Computed values

Q: What does r2SCAN + T-matrix and Boltzmann transport give for Bi_Si in 4H-SiC (4H polytype, Si(h) site, q = +1, no phonon-carrier scattering, defect concentration 1×10²⁰ cm⁻³, directionally averaged) (remark: this method missed its lab check on dopants that give free carriers; the defect's scattering is probably a little low)?
A: The κ_lat at 300 K with the defect modeled as a pure force-constant perturbation is 317 W m⁻¹ K⁻¹.